1. MoSc$_{6}$As$_{2}$(10$\bar{1}$0) surface (space group P$\bar{6}$2m), d$_{slab}$ = 18.8 Å: DFT-HSE06 electron work function 2.63 eV